Crystal, Symmetry, System, Functional, Remark, ΔE_sub [eV]
Os2Si2Th, #139, "Co_Os center, 1/10 substitution", r2SCAN+rVV10, -, 0.2
IrNbTa2, #225, "Hf_Nb center, 1/8 substitution", r2SCAN, -, 0.9
GeSb2Se4, R3m, "Bi substituting for Se (next to 3 Ge), 1 in 16", rev-vdW-DF2, -, 1.1
Pt, Fm-3m, "Pd substituting for Pt, 1 in 27", PBEsol, -, -0.1
CNTa2, #51, "H_N center, 1/8 substitution", MACE-MPA-0 (machine-learned potential), -, 2.4
NbMo3Se8, Pmm2, "Te substituting for Se (site 3 of 4), 1 in 16", PET-OMAD-S (machine-learned potential), doubtful: it includes the strain energy of another functional's geometry, 0.7
Zr2TiN3, P2/m, "Pb substituting for Zr (site 3 of 3), 1 in 8", PBE, -, 6.5
HfS8W3, #187, "Nb_W center (site 2 of 2), 1/9 substitution", PBE+D3(BJ), -, -0.9
SbNbS4, P-6m2, "P substituting for S (next to 3 Sb), 1 in 16", PBE, doubtful: it includes the strain energy of another functional's geometry, 0.6
GaGeSbTe4, -, "In_Ge center in a sheet, 1/4 substitution", PBE, doubtful: it includes the strain energy of another functional's geometry, -0.6
Li2NbO6Os, #146, "Pd_Li center (site 1 of 2), 1/8 substitution", LDA, doubtful, 4.6
ordered Sn0.5Si0.5O2, #65, "Sb_Si center, 1/4 substitution", SevenNet-0+D3(BJ) (machine-learned potential), -, 4.1
GeSi5, #2, "As_Ge center, 1/4 substitution", PET-MAD-S 1.6 (machine-learned potential), -, 0.2
Y3Pd4, R-3, "Ni substituting for Pd (site 2 of 3), 1 in 16", MACE-MPA-0 (machine-learned potential), -, 1.1
Ge2Si5Sn5, #25, "As_Si center (site 4 of 5), 1/10 substitution", r2SCAN, doubtful: it includes the strain energy of another functional's geometry, 0.1
As2BaCu2, #139, "Ag_Cu center, 1/10 substitution", LDA, doubtful: it includes the strain energy of another functional's geometry, 0.3
ordered Hf0.8Zr0.2N, #12, "C_N center (site 3 of 3), 1/15 substitution", MACE-MPA-0 (machine-learned potential), -, 1.0
YSc2AlN4, P2/m, "Ga substituting for Al, 1 in 4", LDA, -, 2.0
Bi3SbTe6, #1, "As_Te center (site 1 of 6), 1/18 substitution", LDA, doubtful: it includes the strain energy of another functional's geometry, 0.8
ordered In0.25Al0.75As, #215, "Ge_Al center, 1/12 substitution", PBE, -, 1.7
gold diantimonide (AuSb2), #205, "Cu_Au center, 1/8 substitution", r2SCAN, -, 0.5
AlAs2Ga3P2, #1, "Cd_Al center, 1/4 substitution", r2SCAN, -, 1.9
ordered In0.5Al0.5Sb, #115, "Se_Sb center, 1/16 substitution", PET-MAD-S 1.6 (machine-learned potential), -, -0.6
Sc2GaAlO6, R3, "Pb substituting for Sc (site 1 of 2), 1 in 8", SevenNet-0 (machine-learned potential), -, 7.3